First-principles data

U2NpO6 in P-3m1; r2SCAN+U; formation energy per atom: -3.72 eV atom⁻¹
SrHgOSe in P63mc; DFT-r2SCAN; formation energy per atom: -1.56 eV atom⁻¹